First-principles data

According to DFT-HSE06, InCuNa2F8 [P-1, triclinic] has a calculated band gap of 3.1 eV.
At the r2SCAN+rVV10 level, C14H10ClNO2 [P-1, triclinic] shows a volume of 10 Å³ per atom.
According to DFT-r2SCAN, IrScH3 [Cmcm, orthorhombic] has a colour CIELAB (L*) of 66, a colour CIELAB (a*) of 7, a colour CIELAB (b*) of -7 and a colour CIELAB (C*) of 10.
According to DFT-r2SCAN, Rh3Pu2P [R-3m, rhombohedral] has a formation energy of -0.9 eV per atom.